Calculated properties

r2SCAN meta-GGA predicts that an O atom (bonded to 2 Ga and 1 Zn; 2.86 Å from the defect) at an O vacancy holding one H (charge +1; as H on metal; the missing O was bonded to 1 Ga and 2 Zn; nearest metals Ga at 1.7 Å, Zn at 1.8 Å, Zn at 2.4 Å, Zn at 3.3 Å and Zn at 3.4 Å) in amorphous InGaZnO4 of low density (5.53 g/cm³) (remark: not checked against measurements; a learned potential made the glass; without the cell's charged background, about 0.2 eV higher per unit of positive charge; with the core hole its sign may differ) has an initial-state O 1s binding-energy shift (relative to its element's mean in the defect-free film) of 0.58 eV and an initial-state O 1s binding-energy shift (relative to the same atom without the defect) of 0.15 eV.